The band of the Si-H stretch of SiH bonded to three Si (one mode per cell) at the reacting site before the step Si-H* + BCl3 → Si-BCl2* + HCl on H-terminated Si(100)-(2×1) (one H per dimer atom) (simulation cell of 1.2 nm²) was studied in GGA-PBEsol (remark: not checked against measurements; rough, from few k-points), where its IR intensity per cell summed over both in-plane directions equals 19 km/mol.